Simulation summary

crystal & space group & case & theory & result \\
\hline
PbZn3TeS3 & Pm, #6 & - & DFT-r2SCAN & electron effective mass m* 0.38 m_0 \\
CeAu2Cd & Fm-3m & - & TASK & theoretical energy gap 0.00 eV \\
GaAlN2 & R-3m, #166 & at 4.5 GPa & DFT-PBEsol & theoretical energy gap 2.44 eV \\
ScS2 & C2/m, #12 & using the LuS2 cell parameters & DFT-HSE06 & theoretical energy gap 2.53 eV \\
ScAl2N3 & I-4m2 & - & WC & modulus of rigidity (Hill average) 67.82 GPa; Young's modulus E in the Hill approximation 180.4 GPa; c11 323.6 GPa; c12 54.25 GPa; c13 148.5 GPa \\
VWCuPt & Pmmm & - & PET-OMat-S (machine-learned potential) & bulk modulus B0 220 GPa \\
Cs3SO4F & P-43m, #215 & - & DFT-PBEsol & ⟨ε∞⟩ 2.471; isotropically averaged refractive index n(λ → ∞) 1.572; linear birefringence (e-ray index minus o-ray index) 0.000 \\
wolframite-type magnesium molybdate & P2/c, #13 & - & DFT-PBEsol & bulk modulus B0 137 GPa \\